First-principles data

Cs1 Pt3 [No. 194] was studied in GGA-PBE, where its formation enthalpy equals -0.15 eV/atom.

Within r2SCAN meta-GGA, Hf1 In2 O6 Rb2 [No. 12] is found to have a mean atomic volume of 16.6 Å³ per atom.

P2 S6 Zn2 [No. 12] was studied in HSE06 hybrid DFT, where its theoretical minimum vertical gap between the valence and conduction bands equals 3.51 eV.

The (0001) surface of BSe [R-3m] was studied in band alignment in G0W0 (on r²SCAN's bands), where its IP (G0W0, most stable surface) equals 5.98 eV and its electron affinity from one-shot GW equals 2.87 eV.

The (0001) facet of Li1 Pt1 [No. 187] was studied in GGA-PBE, where its work function equals 2.59 eV.

Bi4 O9 Sm2 [No. 3] was studied in HSE06 hybrid DFT, where its D_calc equals 8.09 g/cc.

Ag1 Ba2 I1 O2 [No. 166] was studied in HSE06 hybrid DFT, where its theoretical minimum vertical gap between the valence and conduction bands equals 3.87 eV.

the Pt3In/Re/Ir(111) system at a strain of +2% and a temperature of 50 °C was studied in RPBE harmonic vibrations, where its atop M–CO stretch frequency equals 430 cm^-1 and its ν(C–O) of atop CO equals 2040 cm^-1.

The (111) facet of Cs [No. 225] was studied in r²SCAN+rVV10, where its work function equals 2.14 eV. Experiment gives Cs (bcc, Im-3m) a work function of 1.9 eV (single crystal, (111) face).

Within a fit to the RPA's screening (on r²SCAN's bands), wurtzite ZnS is found to have an inverse screening length μ of 1.29 Å⁻¹.

Within r²SCAN+U, F7 Lu1 Ni1 [No. 4] (NM calculation) is found to have a formation enthalpy of -2.79 eV/atom.

Na1 O2 Sc1 [No. 194] was studied in BEEF-vdW, where its magnetization M equals 0.00 Bohr magnetons per atom.

Within r2SCAN meta-GGA, Si: the Si(001) surface with 1 Cl, 1 Ge and 3 H added, structure 1fb5ae is found to have a net change in energy since the start of -4.28 eV.

Hg [No. 225] was studied in r²SCAN+rVV10, where its D_calc equals 13.50 g/cc, its E_coh equals 0.73 eV/atom and its DOS at EF equals 0.338 per eV per atom. In the lab, Hg (rhombohedral, R-3m) shows a cohesive energy of 62 kJ/mol (sublimation enthalpy). In the lab, Hg (solid, R-3m) shows a density of 14.24 g/cm³ (227 K).

Al20 Mg2 Sc1 [No. 65] was studied in r2SCAN meta-GGA, where its magnetization M equals 0.00 Bohr magnetons per atom.

Al3 Ca4 Si3 [No. 164] was studied in r2SCAN meta-GGA, where its mean atomic volume equals 25.0 Å³ per atom.